{"compound": "bare InP(110) following nitrogen adsorption, 4.1 × 10¹⁴ cm⁻² N added", "system": "1.47 nm² surface cell", "method": "RPBE//r2SCAN+rVV10", "remark": "a rebuilt layer, which a real surface needn't reach; r2SCAN+rVV10 missed its lab check on level shifts", "change in the vacuum level from the unmodified surface, with potentials aligned deep in the slab [eV]": -0.17}
{"compound": "fluorinated rutile GeO2(110) surface (5.6 terminal and 5.6 bridging F per nm²) after adsorption of 0.9 HF per nm²", "system": "1.07 nm² surface cell", "method": "HSE06//r2SCAN+rVV10", "remark": "sensitive to the slab's thickness", "change in the vacuum level from the unmodified surface, with potentials aligned deep in the slab [eV]": 0.22}
{"compound": "F-exchanged β-Si3N4(10-10) (initially 4.5 NH2 and 4.5 NH per nm², 1.5 NH2 per nm² replaced by F)", "system": "1.32 nm² surface cell", "method": "r2SCAN+rVV10", "change in the vacuum level from the unmodified surface, with potentials aligned deep in the slab [eV]": 0.40}
{"compound": "Ge(111):H (one H per top Ge atom) after 7.2 nm⁻² of the H is displaced by F", "system": "1.25 nm² surface cell", "method": "r2SCAN+rVV10", "remark": "this method missed its lab check on level shifts", "change in the vacuum level from the unmodified surface, with potentials aligned deep in the slab [eV]": 2.83}
{"compound": "initially clean rutile SnO2(110) with 1.6 O atoms per nm² each replaced by 2 Br atoms", "system": "1.29 nm² surface cell", "method": "rev-vdW-DF2//r2SCAN+rVV10", "remark": "sensitive to the slab's thickness", "change in the vacuum level from the unmodified surface, with potentials aligned deep in the slab [eV]": 0.06}
{"compound": "initially pristine wurtzite-phase ZnO (10-10) after 1 O → 2 Br exchange at 1.5 O per nm²", "system": "1.34 nm² surface cell", "method": "r2SCAN+rVV10", "remark": "a rebuilt layer, which a real surface needn't reach", "change in the vacuum level from the unmodified surface, with potentials aligned deep in the slab [eV]": 0.05}
{"compound": "initially bare diamond(100), with symmetric dimers (2×1), after adsorbing 15.8 HF per nm²", "system": "1.01 nm² cell", "method": "HSE06//r2SCAN+rVV10", "remark": "r2SCAN+rVV10 missed its lab check on level shifts; r2SCAN+rVV10's magnetism here may be an artefact", "change in the vacuum level from the unmodified surface, with potentials aligned deep in the slab [eV]": 0.21}
{"compound": "α-MoO3(010) (initially bare) after replacement of 3.1 O/nm² with 2 F per O", "system": "1.29 nm² surface cell", "method": "RPBE//r2SCAN+rVV10", "remark": "the slab may be too thin", "change in the vacuum level from the unmodified surface, with potentials aligned deep in the slab [eV]": -0.24}